Computed values

We ran HSEsol on tetragonal AgCd15Ge15BiAs32 [P-4] and found that its density is 5.73 g/cm³ and its energy above competing phases is 22 meV/atom. When tetragonal Tb2CaS4(111) [I-42d] is calculated with r²SCAN, the surface energy is 0.80 J/m2. We ran r2SCAN for the defects, against the other code's G0W0 band edges on cubic InSc3O6 [Ia-3] and found that its p-type doping limit above G0W0's valence-band top is 1.23 eV and its n-type doping limit below G0W0's conduction-band bottom is 0.29 eV. When tetragonal Al9Ir9Ba2 [P4/nmm] is calculated with r2SCAN+rVV10, the formation energy is -0.90 eV/atom. When tetragonal Bi7Ag8Cs16IBr48 [I4/m] is calculated with HSEsol, the density is 4.97 g/cm³ and the energy above competing phases is 10 meV/atom. When orthorhombic AuCaH [Cmcm] is calculated with r²SCAN, the volume is 17.2 Å³/atom. We ran r²SCAN on tetragonal Sr5Ge3 [P4/ncc] and found that its bulk modulus is 32 GPa. We ran r2SCAN+rVV10 on rhombohedral Nb20Cs4S41(0001) [R3m] and found that its surface energy is 0.19 J/m2. When tetragonal Pd2RbGe2 [I4/mmm] is calculated with r2SCAN+rVV10, the density is 6.23 g/cm³, the energy above competing phases is 92 meV/atom, the cohesive energy is 3.91 eV/atom and the states at Fermi level is 0.44 per eV per atom. When Ag2S [P43212] is calculated with HSE, the calculated band gap is 0.36 eV. In the lab, Ag2S (α) shows a band gap of 1.0 eV (approximate). When monoclinic GaMg2NaTe4 [C2/m] is calculated with r2SCAN+rVV10, the shear modulus is 10 GPa and the Young's modulus is 27 GPa. We ran r2SCAN+rVV10 on tetragonal Pd2Na4P4H [P4/mnc] and found that its calculated band gap is 0.00 eV.